Simulation summary

Q: What does r²SCAN give for an O atom (bonded to 2 In and 1 Zn; 3.63 Å from the defect) at an O vacancy holding one H (charge -1; as H on metal; the missing O was bonded to 2 In and 1 Zn; nearest metals In at 1.9 Å, Zn at 2.1 Å, In at 2.2 Å, In at 3.2 Å and Zn at 3.6 Å) in a-In-Zn-O (cation ratio In:Zn = 1:1) (remark: such values missed their lab check; a learned potential made the glass; the structure isn't a minimum in HSE06; it may ionize in a larger cell; metals trap two of the electrons, and in HSE06 such forms are almost never as stable as charge +1)?
A: The quadrupole coupling C_Q of ¹⁷O is -3.84 MHz and the field-gradient asymmetry η is 0.85.

Q: What does scalar-relativistic CCSD(T) give for the Zn–Te pair (neutral atoms, isolated) (lowest state found, referenced to the free atoms) (remark: not checked against measurements)?
A: The interaction energy (0.7 Å apart) is 739.4 eV, the interaction energy (0.8 Å apart) is 451.4 eV, the interaction energy (0.9 Å apart) is 273.9 eV, the interaction energy (1 Å apart) is 166.6 eV, the interaction energy (1.1 Å apart) is 102.9 eV and the interaction energy (1.2 Å apart) is 64.72 eV.

Task: estimate the ωB97M-V//ωB97X-D3(BJ) result for the oxidative addition Mo(CO)5(g) + CH3OH(g) → MoH(CH3O)(CO)5(g).
Answer: Eckart tunneling factor at the highest transition state (100 °C) 2.5, Eckart tunneling factor at the highest transition state (200 °C) 1.7, Eckart tunneling factor at the highest transition state (300 °C) 1.4 and Eckart tunneling factor at the highest transition state (400 °C) 1.3

Task: estimate the RPBE result for rhodium metal (Rh) (Fm-3m, no. 225) (stretched along [210], otherwise unconstrained).
Answer: true tensile stress (at 1% tensile strain) 3.29 GPa, true tensile stress (at 2.5% tensile strain) 7.77 GPa, true tensile stress (at 5% tensile strain) 13.9 GPa, true tensile stress (at 7.5% tensile strain) 17.9 GPa, true tensile stress (at 8.8% tensile strain) 18.9 GPa and true tensile stress (at 10% tensile strain) 19.4 GPa

Q: What does ωB97M-V//ωB97X-D3(BJ) give for the gas-phase reaction HfCpCl3 + Si(OH)(NH2)3 → Hf(OSi(NH2)3)CpCl2 + HCl (second reactant: a molecular model of a silanol on nitride; surface modeled: silicon nitride) (remark: not checked against measurements)?
A: The reaction enthalpy at 298 K is -8.1 kJ/mol, the Gibbs energy of reaction at 100 °C and 1 bar is 10.9 kJ/mol, the Gibbs energy of reaction at 200 °C and 1 bar is 17.0 kJ/mol, the Gibbs energy of reaction at 300 °C and 1 bar is 23.1 kJ/mol and the Gibbs energy of reaction at 400 °C and 1 bar is 29.4 kJ/mol.

Q: What does r²SCAN give for an O atom (bonded to 3 Ga; 3.16 Å from the defect) at an O vacancy holding two H (charge +2; as one H on metal and a hydroxyl; the missing O was bonded to 2 In and 1 Zn; nearest metals In at 2.1 Å, Zn at 2.1 Å, In at 2.2 Å, Ga at 2.9 Å and Zn at 3.4 Å) in a-InGaZnO4 cooled at a rate of 3 × 10¹² K/s (remark: such values missed their lab check; a learned potential made the glass)?
A: The quadrupole coupling C_Q of ¹⁷O is 6.12 MHz and the field-gradient asymmetry η is 0.56.

Q: What does HSEsol give for substitutional aluminum on the silicon site (AlSi) in sinoite (disilicon dinitride oxide) (charge-state-specific ground-state geometry) (remark: the supercell may bias an open shell's anisotropy; not checked against measurements)?
A: The slope of the formation energy with tensile biaxial strain in the (001) plane (charge 0) is -85 meV/% and the slope of the formation energy with tensile strain under uniaxial stress along [100] (charge 0) is -47 meV/%.

Task: estimate the one-shot HSE06 on r2SCAN+rVV10 orbitals and geometries result for free-standing Al2O3(100) (θ parent phase, C2/m, thickness of 6 cation layers) (planes indexed in a 11.8 × 2.9 × 5.6 Å lattice, (2×1) surface mesh, loading of 2 HF/33 Å² on each face) (remark: this method missed its lab check; sensitive to the arrangement of H; the k-mesh can miss a band edge).
Answer: ionisation energy (from the bulk band edge, mean of both faces) 7.94 eV

Task: estimate the LAK on r2SCAN geometries result for the P6₃mc phase of GaN with 1.39% of its gallium atoms replaced by silicon (6.1×10²⁰ cm⁻³) (periodic dopants in charge state q = 0, undoped lattice parameters from r2SCAN, w/o SOC) (remark: not checked against measurements).
Answer: shift on doping of the lowest level into which the valence band edge splits -0.356 eV, spectral weight of the lowest level into which the valence band edge splits 9 %, shift on doping of the second-lowest level into which the valence band edge splits -0.002 eV and spectral weight of the second-lowest level into which the valence band edge splits 89 %

Task: estimate the rev-vdW-DF2//r2SCAN+rVV10 result for the reaction Ru(EtCp)(dmpd) → C14H19Ru* + H* (by C-H scission; Ru(EtCp)(dmpd) = (2,4-dimethylpentadienyl)(ethylcyclopentadienyl)ruthenium) on W (110), bare (1.13 nm² supercell) (remark: r2SCAN+rVV10 missed its lab check on barriers; from a constrained structure, not a true saddle).
Answer: transition-state energy (relative to the separated reactants) -1.69 eV

Q: What does HSE06 ΔSCF on r2SCAN+rVV10 geometries give for an O atom (in C6H20HfN3O3Sn; bonded to H, Sn and Hf) of the adsorbed product of the step Sn-O-H* + Hf(NMe2)4 → Sn-O-Hf(NMe2)3* + HNMe2 (earlier: SnCl4 binds at O-H and loses Cl as HCl, then H2O replaces the grafted group's Cl with OH, releasing HCl (three times)) on SiO2(101) (α-cristobalite, single SiOH: 4.9 nm⁻²) (adsorption density 0.61 nm⁻²) (remark: not checked against measurements; the product may have lower forms)?
A: The core-level O 1s binding-energy shift (relative to O bonded to 2 H in gaseous H2O) is -2.18 eV.

Task: estimate the HSE06-D3//r2SCAN+rVV10 result for HBr adsorbed on a free monolayer of WSe2 (coverage 0.66 per nm², intact) (remark: not checked against measurements).
Answer: adsorption energy (negative if bound) -0.30 eV

Q: What does rev-vdW-DF2 give for Ni/Si-terminated NiSi(010) with one Si atom in the outermost plane replaced by Al (lattice parameters b < a < c)?
A: The height of Al above the clean surface's top atoms is 0.12 Å, the displacement of Al from the lattice site is 0.19 Å, the distance from Al to the nearest Ni is 2.41 Å, the distance from Al to the nearest Si is 2.70 Å, the Bader charge of Al is 1.22 e and the largest displacement of a host atom is 0.09 Å.

Task: estimate the RPBE-D3//r2SCAN+rVV10 result for HCl adsorbed on GaN(10-10), with one NH2 on each top Ga and one H on each top N (coverage 1.01 per nm², reacted: split into Cl (unbound) and H (on N), 1 Cl-H bond opened) (remark: not checked against measurements; other products may be lower).
Answer: reactive adsorption energy from the gas (negative if exothermic) -1.54 eV

Task: estimate the ωB97M-V//ωB97X-D3(BJ) result for the gas-phase reaction WF6 + Si(OH)2(OSiH3)2 → W(OSi(OH)(OSiH3)2)F5 + HF (second reactant: a molecular model of a geminal silanol; surface modeled: silica) (remark: not checked against measurements).
Answer: activation enthalpy at 298 K (from separated reactants, singlet path) 51.8 kJ/mol

Task: estimate the a collision-limit estimate on PBE0-D3(BJ) result for the gas-phase reaction MoCl3(OH)2 → MoCl2(OH)2 + Cl (remark: not checked against measurements).
Answer: log10 of an upper bound on the high-pressure rate constant in s⁻¹ (200 °C) -9.6, log10 of an upper bound on the high-pressure rate constant in s⁻¹ (300 °C) -5.0 and log10 of an upper bound on the high-pressure rate constant in s⁻¹ (400 °C) -1.7